Calculated properties

With GGA-PBEsol, we obtain for the (0001) surface of InCu3O2 [R-3m] (13.0 Å film) a surface energy of 0.1 J/m². With PET-OMAD-S (machine-learned potential), we obtain for Mg3La(110) surface [Fm-3m, No. 225] (5.3 Å film) a surface energy of 0.7 J/m². Calculations on the (010) surface of GaAl3S6 [Cm] (7.2 Å film) with PET-MAD-S 1.6 (machine-learned potential) yield a surface energy of 0.6 J/m². With r2SCAN meta-GGA, we obtain for B2 PdAl(110) surface (12.9 Å film) (remark: doubtful: it includes the strain energy of another functional's geometry) a surface energy of 1.3 J/m².